DFT results

When the (10-1) surface of Ba2Cu2Cd2S5 (space group C2/m) (ending in Cd over S, from the bulk band edges) is calculated with HSE06 hybrid DFT, the electron affinity is 2.98 eV.
We ran HSE06 hybrid DFT on the (100) surface of CsSbS2 (space group P21/c) (ending in Sb over S, from the bulk band edges) and found that its electron affinity is 2.46 eV.